| compound | space group | system | theory | remark | result |
|---|---|---|---|---|---|
| CoFe₃Pt₄ | No. 123 | (110) slab, d_slab = 3.8 Å | DFT-HSE06 | doubtful: it includes the strain energy of another functional's geometry | E_surf 1.97 J m⁻² |
| In5AsSb4 | Cm | (010) surface, 9.1 Å film | HISS+SOC | - | theoretical smallest direct gap 1.479 eV |
| Al₃Co₂Pd | No. 123 | neutral Co vacancy defect, cell size N_atoms = 24 | DFT-PBEsol | - | electronic density of states near the Fermi level (within about 0.4 eV) 0.470 states/eV per atom |
| Ag₉BiIn₂ | No. 123 | neutral interstitial C atom, cell size N_atoms = 24 | HSE12s | - | electronic density of states near the Fermi level (within about 0.4 eV) 0.240 states/eV per atom |
| Sc2ZrO | Cmmm | (100) surface, 9.5 Å film | DFT-HSE06 | - | electronic density of states near the Fermi level (within about 0.2 eV) 0.687 states/eV per atom |
| Au₄Ge₃MgSr₂ | No. 21 | Ga atom occupying a Ge lattice site (4-fold site), on 1 of 9 sublattice sites | DFT-HSE06 | - | electronic density of states near the Fermi level (within about 0.4 eV) 0.364 states/eV per atom |
| In5P4Sb | Cm | - | DFT-r2SCAN | - | a-axis length 14.14 Å; cell length b 4.268 Å; c 10.45 Å |
| Ni₆Pt | No. 148 | - | DFT-PBEsol | - | E_form -0.03 eV atom⁻¹ |
| Cl₆Cs₂Ru | No. 225 | (110) slab, d_slab = 7.2 Å | DFT-r2SCAN | - | ionization potential (IP) 5.93 eV |
| Ca5MgS6 | C2/m | (010) surface, 17.7 Å film | DFT (LDA) | - | ionization potential (IP) 4.61 eV |
| Ni₆Pd | No. 139 | Cd atom occupying a Pd lattice site, on 1 of 5 sublattice sites | r²SCAN+rVV10 | - | electronic density of states near the Fermi level (within about 0.4 eV) 1.153 states/eV per atom; spin polarisation in the vicinity of the Fermi level -73.31 %; net magnetic moment of the simulation cell (spin only) 23.35 μ_B; highest spin moment of any atom 0.830 μ_B |
| SrLaAgSTe2 | Cmcm | (010) surface, 7.2 Å film | HISS | - | theoretical smallest direct gap 2.192 eV |
| BiSc₂Te₃Y₂ | No. 65 | - | DFT-r2SCAN | - | density ρ 6.350 g/cm^3; mean nearest-neighbor separation 3.029 Å; a-axis length 8.591 Å; cell length b 12.20 Å; c 4.291 Å; mean interatomic distance between scandium and its 6 nearest neighbouring atoms 3.040 Å |
| Cd2SeTe | P4/nmm | (100) surface, 8.3 Å film | r²SCAN+D4 | - | ionization potential (IP) 5.07 eV |
| CoGaMo | No. 216 | (110) slab, d_slab = 5.9 Å | WC | - | theoretical bandgap energy 0.00 eV |
| ordered PtSe₁.₅Te₀.₅ | No. 6 | neutral Se vacancy defect (site 3 of 3), cell size N_atoms = 24 | rVV10 | - | electronic density of states near the Fermi level (within about 0.4 eV) 0.397 states/eV per atom |
| GeO₅Y₂ | No. 15 | C atom occupying an O lattice site (site 5 of 5), on 1 of 20 sublattice sites | r²SCAN+rVV10 | - | theoretical largest eigenvalue gap in the neighborhood of the Fermi level 2.084 eV; theoretical E_LUMO − E_HOMO 2.084 eV |
| CaCuSb | No. 194 | Se atom occupying a Sb lattice site, on 1 of 8 sublattice sites | DFT-PBEsol | - | a-axis length 4.392 Å; c 7.991 Å; ⟨d⟩ from the doped site to its 3 NNs 2.499 Å; volume change per atom -1.565 % |
| AuAg4 | I4/mmm | - | MS-B86bl | - | electronic density of states near the Fermi level (within about 0.2 eV) 0.245 states/eV per atom |
| Au₅Sn | No. 155 | Ta atom occupying an Au lattice site (next to 10 Au and 2 Sn), on 1 of 20 sublattice sites | DFT-PBEsol | - | substitution energy E_sub 0.41 eV |
| HfCoSi2 | Cmcm | (100) surface, 9.3 Å film | r²SCAN+rVV10 | - | electronic density of states near the Fermi level (within about 0.2 eV) 0.494 states/eV per atom |
| LaO₄Ta | No. 36 | Pd atom occupying a Ta lattice site, 12.5% Pd-doped | SOGGA | - | net magnetic moment of the simulation cell (spin only) 1 μ_B |
| La₈P₄S₃ | No. 12 | - | DFT-r2SCAN | - | mean interatomic distance between sulfur and its 6 nearest neighbouring atoms 2.993 Å |
| MnNi₂Zn | No. 225 | (110) slab, d_slab = 8.0 Å | DFT-HSE06 | - | electronic density of states near the Fermi level (within about 0.2 eV) 0.271 states/eV per atom; highest spin moment of any atom 4.247 μ_B |
| Au₆MgZn₅ | No. 71 | (001) slab, d_slab = 19.7 Å | DFT-r2SCAN | - | E_vac − EF 4.84 eV |
| HgMgTe₄Zn₂ | No. 42 | - | MACE-MPA-0 (machine-learned potential) | - | volume per atom 32.7 Å³/atom |
| MnNi₁₄V | No. 123 | neutral vanadium on the Ni site (site 5 of 5), cell size N_atoms = 32 | DFT-r2SCAN | doubtful | electronic density of states near the Fermi level (within about 0.4 eV) 1.013 states/eV per atom; spin polarisation in the vicinity of the Fermi level -45.08 %; net magnetic moment of the simulation cell (spin only) 18.16 μ_B; highest spin moment of any atom 3.626 μ_B |
| FMnO₃Sr₂ | No. 129 | (100) slab, d_slab = 9.5 Å | DFT-HSE06 | not the ground state | net magnetic moment μ 0.57 μ_B/atom |
| Ta4NiAl | P4/mcc | neutral Ta vacancy, 24-atom cell, from the pure elements | rev-vdW-DF2 | doubtful: it includes the strain energy of another functional's geometry | defect formation enthalpy ΔHf 3.56 eV |
| Cd₂HgSeTe₂ | No. 36 | (010) slab, d_slab = 7.8 Å | DFT-r2SCAN | - | E_surf 0.20 J m⁻² |
| Mg₂ZnZr₂ | No. 139 | (001) slab, d_slab = 10.3 Å | DFT-PBEsol | - | E_vac − EF 2.97 eV |
| CN₂Ti₃ | No. 63 | (001) slab, d_slab = 8.5 Å | DFT-r2SCAN | - | mean nearest-neighbor separation 2.050 Å; z_max − z_min of the slab's atomic positions 6.536 Å; shortest interatomic distance d_min 1.960 Å |